{"formula": "RbFeS₂ (001)", "sg": "C2/c", "case": "7.2 Å film", "xc": "PET-OMat-S (machine-learned potential)", "surface energy per unit area [J/m^2]": 0.38}
{"formula": "Ti₂NCl (101̄0)", "sg": "P3̄m1", "case": "10.5 Å film", "xc": "DFT (PBE)", "remark": "doubtful: it includes the strain energy of another functional's geometry", "surface energy per unit area [J/m^2]": 0.34}